First-principles data

- AlSCl (P3m1, #156), +0.5% strain applied along the [1-100] axis: HSE06+D3 (remark: without LO-TO splitting) top zone-centre optical mode 589 cm-1
- Na2ThAu2Te4 (C2/m, #12): GGA-PBEsol (remark: without LO-TO splitting) top zone-centre optical mode 166 cm-1
- MoRuRhPt (Pmmm, #47): PET-OMat-S (machine-learned potential) (remark: without LO-TO splitting) top zone-centre optical mode 197 cm-1
- TaRuNiCu (Pmmm): HISS (remark: without LO-TO splitting) top zone-centre optical mode 272 cm-1
- Zr2InN (P63/mmc, #194), +1.5% biaxial strain parallel to (0001), zero out-of-plane strain: PET-OMat-S (machine-learned potential) (remark: without LO-TO splitting) top zone-centre optical mode 470 cm-1
- BaNb2O6 (C2/m, #12), -2.4% strain applied along the [001] axis: SevenNet-l3i5 (machine-learned potential) (remark: without LO-TO splitting) top zone-centre optical mode 826 cm-1
- Pd2SSe (P-4m2, #115): PET-OMAD-S (machine-learned potential) (remark: without LO-TO splitting) top zone-centre optical mode 387 cm-1
- VFePtPd (I-4m2, #119): PET-OMat-S (machine-learned potential) (remark: without LO-TO splitting) top zone-centre optical mode 198 cm-1
- CdHgZn2Te4 (P3m1, #156): Stillinger-Weber (force field) (remark: without LO-TO splitting) top zone-centre optical mode 268 cm-1
- Ga5AlP4As2 (P3m1, #156), -1% strain applied along the [11-20] axis: GFN1-xTB (tight binding) (remark: without LO-TO splitting) top zone-centre optical mode 385 cm-1
- Ag2ZnSiSTe3 (Cm, #8), at the lattice parameters of Ag2CdSiSTe3: r²SCAN (remark: without LO-TO splitting) top zone-centre optical mode 419 cm-1
- NaCl2F (P4/mmm, #123): DFT-LDA (remark: without LO-TO splitting) top zone-centre optical mode 484 cm-1
- Sc3N2S (Immm): PET-OMAD-S (machine-learned potential) (remark: without LO-TO splitting) top zone-centre optical mode 497 cm-1
- ZnSiAs2 (I-42d), on the lattice of ZnSiP2: GGA-PBEsol (remark: without LO-TO splitting) top zone-centre optical mode 458 cm-1
- MgCdHg4Te6 (P3m1, #156), +0.5% isotropic strain within the (0001) plane: GGA-PBEsol (remark: without LO-TO splitting) top zone-centre optical mode 252 cm-1
- InSnSb (P3m1), -0.75% uniaxial strain along [0001]: SevenNet-0 (machine-learned potential) (remark: without LO-TO splitting) top zone-centre optical mode 103 cm-1
- Sr2Au3Pb (R-3m, #166): GGA-PBEsol (remark: without LO-TO splitting) top zone-centre optical mode 146 cm-1
- Y2Fe2CSi2 (C2/m, #12), at 1.5 GPa: GGA-PBEsol (remark: without LO-TO splitting) top zone-centre optical mode 885 cm-1
- Pb3HgSe2Te2 (R3m, #160): r²SCAN (remark: without LO-TO splitting) top zone-centre optical mode 138 cm-1
- CsCl-type TiRh: HSE (remark: without LO-TO splitting) top zone-centre optical mode 185 cm-1
- Ag2PbCl4 (C2/m), on the lattice of Ag2PbBr4: r²SCAN (remark: without LO-TO splitting) top zone-centre optical mode 206 cm-1
- MgRhCuSn (F-43m, #216): HSE (remark: without LO-TO splitting) top zone-centre optical mode 263 cm-1
- FeSi-type RuGe: HSE (remark: without LO-TO splitting) top zone-centre optical mode 308 cm-1
- Ag3Ga (Pm-3m, #221): HSE (remark: without LO-TO splitting) top zone-centre optical mode 154 cm-1